Computed values

Crystal & System & Theory & Remark & Result \\
\hline
wurtzite BeO with Zn on 16.7% of the cation sites & stress-free, one quasi-random Be40Zn8O48 cell, uniform polarization reversal through the layered hexagonal structure & r²SCAN+rVV10 & - & cell volume per cation at the saddle point 17.20 Å^3; lattice parameter ratio c/a of the transition-state structure 1.834; calculated VBM–CBM gap (at the transition state) 4.6 eV \\
Ba-doped antipolar orthorhombic Pbca HfO2 with 6.25% Ba on the cation sites and 3.12% charge-compensating O vacancies on the O sites & epitaxial constraint: polar phase (001), biaxial strain 0%, orientation of lowest energy for this phase, 1 SQS, Hf30Ba2O62 & r²SCAN+rVV10 & - & average volume per cation 33.74 Å^3; mean of the two in-plane normal stresses (positive in tension) 1.5 GPa \\
antipolar orthorhombic (Pbca) Hf0.5Zr0.5O2 with Sr on 3.12% of the cation sites and compensating vacancies on 1.56% of the O sites & clamped to the polar phase's (001) plane at +1% biaxial strain, in its own lowest orientation, one quasi-random Zr16Hf15SrO63 cell & r²SCAN+rVV10 & - & average volume per cation 33.80 Å^3; mean of the two in-plane normal stresses (positive in tension) 2.4 GPa \\
Be+Si co-substituted AlN in the zinc blende structure (cation site fractions: Be 8.33%, Si 8.33%) & fully relaxed, single Al40Be4Si4N48 SQS & r²SCAN+rVV10 & - & average volume per cation 20.14 Å^3 \\
Sc-doped polar orthorhombic Hf0.5Zr0.5O2 (Pca2₁) with Sc on 12.5% of cation sites and charge-compensating vacancies on 3.12% of O sites & (001)-oriented film at 0% biaxial strain, single Hf14Zr14Sc4O62 special quasirandom structure, lowest unconstrained polarization-switching path found for 32 formula units & r²SCAN+rVV10 & - & cell volume per cation at the saddle point 33.37 Å^3; calculated VBM–CBM gap (at the transition state) 4.3 eV \\
rs-ZnO with 4.17% Hf and 4.17% charge-compensating vacancies on the cation sites & fully relaxed, single Zn44Hf2O48 SQS & r²SCAN+rVV10 & - & average volume per cation 19.36 Å^3 \\
Al/Ta co-substituted Pca2₁ HfO2 (Al on 6.25% of cation sites, Ta on 6.25% of cation sites) & (001) film, 0% biaxial strain, Hf28Al2Ta2O64 SQS cell, homogeneous polarization switching with polar and spacer layers interchanged & r²SCAN+rVV10 & - & cell volume per cation at the saddle point 33.06 Å^3; calculated VBM–CBM gap (at the transition state) 4.3 eV \\
Sr/Mo co-substituted Pca2₁ HfO2 (Sr on 3.12% of cation sites, Mo on 3.12% of cation sites) & fully relaxed, single Hf30SrMoO64 SQS & r²SCAN+rVV10 & - & average volume per cation 33.40 Å^3; mean polar off-site displacement of the anion sublattice from fluorite 0.283 angstrom \\
layered hexagonal (held flat) AlN with Be on 16.7% of the cation sites and Ge on 16.7% of the cation sites & stress-free, one quasi-random Al32Be8Ge8N48 cell & r²SCAN+rVV10 & - & average volume per cation 19.21 Å^3; c/a lattice parameter ratio 1.334 \\
layered hexagonal (held flat) AlN with Ca on 16.7% of the cation sites and Ti on 16.7% of the cation sites & clamped to the wurtzite phase's (0001) plane at 0% biaxial strain, one quasi-random Al32Ca8Ti8N48 cell & r²SCAN+rVV10 & - & average volume per cation 20.77 Å^3; c/a lattice parameter ratio 1.398; mean of the two in-plane normal stresses (positive in tension) -25.6 GPa \\
wurtzite-structure AlN containing 8.33 at.% calcium and 8.33 at.% titanium relative to total cations & film orientation (0001), biaxial strain 0%, one Al40Ca4Ti4N48 SQS, switching path: uniform, via layered hexagonal & r²SCAN+rVV10 & - & cell volume per cation at the saddle point 19.58 Å^3; lattice parameter ratio c/a of the transition-state structure 1.406; calculated VBM–CBM gap (at the transition state) 1.3 eV \\
Sr-doped polar orthorhombic HfO2 (Pca2₁) with Sr on 6.25% of cation sites and charge-compensating vacancies on 3.12% of O sites & (001) thin film, in-plane biaxial strain +2%, one Hf30Sr2O62 quasirandom supercell, homogeneous ferroelectric switching along the Pbcm path in which O²⁻ penetrates the cation planes & r²SCAN+rVV10 & - & cell volume per cation at the saddle point 33.72 Å^3; calculated VBM–CBM gap (at the transition state) 3.8 eV \\
wurtzite-structure GaN containing 25 at.% calcium and 12.5 at.% niobium relative to total cations & fully relaxed, single Ga30Ca12Nb6N48 SQS & r²SCAN+rVV10 & - & average volume per cation 26.33 Å^3; c/a lattice parameter ratio 1.609; mean internal coordinate u 0.3842 \\
titanium-doped HfO2 in the polar Pca2_1 phase, Ti on 12.5% of cation sites & (111) thin film, in-plane biaxial strain +2%, one Hf28Ti4O64 quasirandom supercell, homogeneous ferroelectric switching along the Pbcm path in which O²⁻ penetrates the cation planes & r²SCAN+rVV10 & - & cell volume per cation at the saddle point 32.74 Å^3; calculated VBM–CBM gap (at the transition state) 3.3 eV \\
monoclinic P21/c HfO2 with 6.25% cation-site Nd doping and 1.56% of O sites vacant for charge compensation & epitaxial constraint: polar phase (001), biaxial strain 0%, orientation of lowest energy for this phase, 1 SQS, Hf30Nd2O63 & r²SCAN+rVV10 & - & average volume per cation 34.50 Å^3; mean of the two in-plane normal stresses (positive in tension) -0.9 GPa \\
praseodymium-doped o-HfO2 (Pbcn), dopant content 6.25% of cation sites, compensating oxygen-vacancy content 1.56% of oxygen sites & fully relaxed, single Hf30Pr2O63 SQS & r²SCAN+rVV10 & - & average volume per cation 36.53 Å^3 \\
polar orthorhombic (Pca21) Hf0.5Zr0.5O2 with La on 3.12% of the cation sites, Gd on 3.12% of the cation sites and compensating vacancies on 1.56% of the O sites & stress-free, one quasi-random Hf15Zr15LaGdO63 cell, uniform polarization reversal with oxygen crossing the cation planes, through Pbcm & r²SCAN+rVV10 & 4f levels left out & cell volume per cation at the saddle point 33.28 Å^3; calculated VBM–CBM gap (at the transition state) 3.9 eV \\
Ge/Ti co-substituted Pca2₁ ZrO2 (Ge on 3.12% of cation sites, Ti on 3.12% of cation sites) & zero stress, one Zr30GeTiO64 SQS supercell, coherent switching path through the t-phase & r²SCAN+rVV10 & - & cell volume per cation at the saddle point 33.91 Å^3; calculated VBM–CBM gap (at the transition state) 3.6 eV \\
antipolar o-Hf0.75Zr0.25O2 (Pbca) with Si substituted at 6.25% of the cation sites & fully relaxed, single Hf23Zr7Si2O64 SQS & r²SCAN+rVV10 & - & average volume per cation 32.67 Å^3 \\
orthorhombic Pca2₁ Hf0.5Zr0.5O2 & (011)-oriented film at +2% biaxial strain, single Hf16Zr16O64 special quasirandom structure, lowest unconstrained polarization-switching path found for 32 formula units & r²SCAN+rVV10 & - & cell volume per cation at the saddle point 34.04 Å^3; calculated VBM–CBM gap (at the transition state) 4.6 eV \\
polar orthorhombic (Pca21) ZrO2 with Na on 6.25% of the cation sites and compensating vacancies on 4.69% of the O sites & stress-free, one quasi-random Zr30Na2O61 cell & r²SCAN+rVV10 & - & average volume per cation 34.12 Å^3; mean polar off-site displacement of the anion sublattice from fluorite 0.251 angstrom \\
wurtzite AlN with Sr on 12.5% of the cation sites and Zr on 12.5% of the cation sites & stress-free, one quasi-random Al36Sr6Zr6N48 cell, lowest unconstrained path found for polarization reversal in 48 formula units & r²SCAN+rVV10 & - & cell volume per cation at the saddle point 24.51 Å^3; lattice parameter ratio c/a of the transition-state structure 1.629; calculated VBM–CBM gap (at the transition state) 1.8 eV \\
h-BN-like Al0.75Sc0.25N with 6.25% Si and 2.08% compensating vacancies on the cation sublattice, constrained to be planar & epitaxially strained to the (0001) plane of the wurtzite phase at -1% biaxial strain, single Al32Sc12Si3N48 SQS & r²SCAN+rVV10 & - & average volume per cation 19.96 Å^3; c/a lattice parameter ratio 1.433; mean of the two in-plane normal stresses (positive in tension) -30.7 GPa \\
Ba/W co-substituted Pca2₁ ZrO2 (Ba on 6.25% of cation sites, W on 6.25% of cation sites) & zero stress, one Zr28Ba2W2O64 SQS supercell, coherent switching path through the t-phase & r²SCAN+rVV10 & the tetragonal structure is distorted & cell volume per cation at the saddle point 35.22 Å^3; calculated VBM–CBM gap (at the transition state) 3.1 eV \\